HSE run on C vacancy with 3 N in place of 3 Si beside it near the interface of SiO2 on the polar faces of 4H-SiC, 3.8 Å into the 4H-SiC from its (0001) silicon-face interface with SiO2 (interface 1) (remark: one site in one model; this method missed its lab check) finished: isotropic C-13 hyperfine coupling of the atom with the most spin at charge state +4 = 220.3 MHz